First-principles data

r2SCAN+rVV10 gives the reaction Sn-O + NH3 → Sn-NH2 + H-O of one molecule with one Sn-O bond in amorphous SnO2 (at one 2.01 Å bond picked for a low transition state, with the attacked Sn bonded to 6 O, and the leaving O to 3 Sn at angles of 132° and 138° to the bond, at the transition state) (remark: a learned potential made the glass; other bonds change too; the attacked bond doesn't fully break) a Bader effective charge of the Sn being attacked of 2.59 e, a Bader charge q(O) of the leaving atom of -1.28 e, a net atomic charge of the molecule's N from Bader analysis of -1.39 e and a Bader charge of the transferred hydrogen of 0.61 e.